Simulation summary

1. La6SnO12 (space group P-1): DFT-r2SCAN elastic modulus c45 7.4 GPa, elastic modulus c46 1.5 GPa, elastic modulus c56 10.3 GPa
2. Y3CuAu3 (space group Imm2): DFT-r2SCAN elastic modulus c11 99.7 GPa, elastic modulus c12 71.2 GPa, elastic modulus c13 62.1 GPa, elastic modulus c22 137 GPa, elastic modulus c23 92.2 GPa, elastic modulus c33 137 GPa
3. LaY2Co2 (space group C2/c): DFT-r2SCAN elastic modulus c46 -8.5 GPa
4. Ca2MoN3 (space group P-1): DFT-r2SCAN elastic modulus c45 1.7 GPa, elastic modulus c46 -4.3 GPa, elastic modulus c56 -7.1 GPa
5. CuNbS2 (space group P63/mmc): DFT-r2SCAN elastic modulus c11 163 GPa, elastic modulus c12 42.5 GPa, elastic modulus c13 69.4 GPa, elastic modulus c33 389 GPa, elastic modulus c44 12.9 GPa
6. Sr6RhIr (space group Amm2): r2SCAN+rVV10 elastic modulus c11 37.5 GPa, elastic modulus c12 18.1 GPa, elastic modulus c13 10.9 GPa, elastic modulus c22 53.9 GPa, elastic modulus c23 17.3 GPa, elastic modulus c33 28.4 GPa
7. NiCu3 (space group Pnma): DFT-r2SCAN elastic modulus c44 50.5 GPa, elastic modulus c55 61.9 GPa, elastic modulus c66 52.3 GPa
8. ZrAgAu (space group P21/m): DFT-r2SCAN elastic modulus c44 15.1 GPa, elastic modulus c55 62.0 GPa, elastic modulus c66 41.5 GPa, elastic modulus c15 -6.7 GPa, elastic modulus c25 6.6 GPa, elastic modulus c35 -3.5 GPa
9. Fe2NiP (space group I-4): DFT-r2SCAN elastic modulus c11 260 GPa, elastic modulus c12 166 GPa, elastic modulus c13 119 GPa, elastic modulus c33 297 GPa, elastic modulus c44 78.3 GPa, elastic modulus c66 79.5 GPa
10. YScZn2 (space group P4/mmm): DFT-r2SCAN elastic modulus c11 108 GPa, elastic modulus c12 58.8 GPa, elastic modulus c13 52.6 GPa, elastic modulus c33 121 GPa, elastic modulus c44 56.6 GPa, elastic modulus c66 63.5 GPa
11. AuSnF6 (space group P-1): r2SCAN+rVV10 elastic modulus c11 67.8 GPa, elastic modulus c12 19.0 GPa, elastic modulus c13 40.9 GPa, elastic modulus c22 45.4 GPa, elastic modulus c23 24.6 GPa, elastic modulus c33 63.7 GPa
12. Y2ZnTe (space group Cmcm): r2SCAN+rVV10 elastic modulus c44 35.5 GPa, elastic modulus c55 73.8 GPa, elastic modulus c66 33.9 GPa
13. cupric molybdate (CuMoO4) (space group P-1): DFT-r2SCAN elastic modulus c24 15.0 GPa, elastic modulus c25 1.7 GPa, elastic modulus c26 56.1 GPa, elastic modulus c34 20.7 GPa, elastic modulus c35 10.9 GPa, elastic modulus c36 12.3 GPa
14. Au7P10I (space group P-62m): DFT-r2SCAN elastic modulus c11 145 GPa, elastic modulus c12 46.3 GPa, elastic modulus c13 38.9 GPa, elastic modulus c33 288 GPa, elastic modulus c44 19.7 GPa
15. V2(PO4)(P2O7) (space group P-1): r2SCAN+U elastic modulus c24 16.8 GPa, elastic modulus c25 -2.8 GPa, elastic modulus c26 -15.9 GPa, elastic modulus c34 5.1 GPa, elastic modulus c35 4.9 GPa, elastic modulus c36 -16.5 GPa
16. La2Ga3Sn3 (space group Pmmm): DFT-r2SCAN elastic modulus c44 34.1 GPa, elastic modulus c55 36.9 GPa, elastic modulus c66 38.2 GPa
17. HfAl4C4 (space group P-3m1): DFT-r2SCAN elastic modulus c11 382 GPa, elastic modulus c12 124 GPa, elastic modulus c13 70.7 GPa, elastic modulus c33 397 GPa, elastic modulus c44 127 GPa, elastic modulus c14 11.8 GPa
18. BF3 (space group P21/c): r2SCAN+rVV10 elastic modulus c11 17.9 GPa, elastic modulus c12 5.1 GPa, elastic modulus c13 7.9 GPa, elastic modulus c22 28.1 GPa, elastic modulus c23 -0.5 GPa, elastic modulus c33 27.9 GPa
19. Zr2AlGe3 (space group Amm2): DFT-r2SCAN elastic modulus c44 88.2 GPa, elastic modulus c55 78.9 GPa, elastic modulus c66 122 GPa
20. Sr2Zn3In (space group Cm): DFT-r2SCAN elastic modulus c46 4.3 GPa
21. Ba(VO)2(HSeO3)2(SeO3)2 (space group P2_1/c): r2SCAN+U elastic modulus c46 4.9 GPa
22. C2H8N4O6Zn (space group P-1): r2SCAN+rVV10 elastic modulus c24 6.6 GPa, elastic modulus c25 -2.5 GPa, elastic modulus c26 5.8 GPa, elastic modulus c34 13.8 GPa, elastic modulus c35 -4.9 GPa, elastic modulus c36 9.0 GPa
23. NbWIr2 (space group P4/mmm): DFT-r2SCAN elastic modulus c11 430 GPa, elastic modulus c12 289 GPa, elastic modulus c13 216 GPa, elastic modulus c33 544 GPa, elastic modulus c44 184 GPa, elastic modulus c66 235 GPa
24. (H3O)2KAlF6 (space group Pa-3): DFT-r2SCAN elastic modulus c11 58.7 GPa, elastic modulus c12 23.4 GPa, elastic modulus c44 16.0 GPa